Calculated properties

With DFT-PBEsol, we obtain for 6H-silicon carbide (space group #186) (biaxially strained by +2.4% in the (11$\bar{2}$0) plane) a strain along the (11$\bar{2}$0) plane normal of -0.701 %.
Calculations on hexagonal CaMnN$_{2}$ (space group #194) (biaxially strained by +1.5% in the (11$\bar{2}$0) plane) with DFT-PBE yield a strain along the (11$\bar{2}$0) plane normal of -0.777 %.
Calculations on wurtzite InAs (space group P63mc) (-0.5% biaxial strain in the (11-20) plane) with DFT-PBEsol yield a strain along the (11$\bar{2}$0) plane normal of 0.421 %.
Calculations on SiGe (space group R3m) (+0.5% biaxial strain in the (11-20) plane) with DFT-PBEsol yield a strain along the (11$\bar{2}$0) plane normal of -0.235 %.